First-principles data

We ran rev-vdW-DF2 on the Mg2HfZn3(101) surface [P4/mmm] (slab thickness = 12.0 Å) (remark: doubtful: it includes the strain energy of another functional's geometry) and found that its surface energy is 1.34 J/m².